HSE06 gives a free-standing 2D crystal of aluminum nitride (biaxial strain ε∥ = -1.6%) an ionization potential of 6.15 eV.
HSE06@PBE gives a free-standing 2D crystal of arsenic trisulfide (with the lattice vectors of As₂Se₃) an ionization potential of 6.09 eV.
HSE06@PBE predicts that a free-standing 2D crystal of germanium diiodide has an ionization potential of 6.12 eV.
HSE06@PBE gives a sheet of GaTe (-1% biaxial strain in its plane) an ionization potential of 5.69 eV.
PBE0@PBE gives a free-standing 2D crystal of tungsten diselenide an ionization potential of 5.67 eV.
PBE gives a free-standing 2D crystal of ordered W₀.₅Mo₀.₅Te₂ (biaxial strain ε∥ = -2.4%) an ionization potential of 4.71 eV.
PBE gives a free-standing 2D crystal of nickel platinum oxide NiPtO₄ (biaxial strain ε∥ = +2%) an ionization potential of 7.30 eV.
r2SCAN gives a free-standing 2D crystal of BiSbTe₃ an ionization potential of 5.39 eV.
HSE06 gives a free-standing 2D crystal of ordered Bi₂S₁.₅Te₁.₅ (biaxial strain ε∥ = +1.6%) an ionization potential of 5.95 eV.
PW91 gives a free-standing 2D crystal of BiSbSeTe₂ an ionization potential of 5.06 eV.
LDA gives a free-standing 2D crystal of germanium selenide (biaxial strain ε∥ = +3%) an ionization potential of 4.97 eV.
r2SCAN gives a free-standing 2D crystal of Ge₂SbScSe₅ (remark: doubtful) an ionization potential of 4.85 eV.